Computed values

Crystal  Symmetry  System  Functional  Remark  Isotropic hyperfine parameter a for zirconium-91 [MHz]
monoclinic ZrO$_{2}$  P2$_{1}$/c  Co replacing Zr, charge -2, spin 3/2, about C1 symmetry, nucleus: Zr with 7 O at 1.97 to 2.34 Å, 3.85 Å from the atom with the most spin  DD-PBE0 on HSE06 geometries  hardly checked against measurements for such a metal; the isotropic part is numerically unsure by about 3 MHz; the isotropic part lacks core polarization  -2.09